formula & symmetry & system & theory & stiffness of the softest long-wavelength acoustic wave (at 7.5% tensile strain) [GPa] \\
\hline
rhombohedral LiNbO$_3$ & R3c, No. 161 & LiNbO$_3$-type phase, stretched in the [2$\bar{1}$$\bar{1}$0] direction under uniaxial stress conditions & r2SCAN meta-GGA & 19.9 \\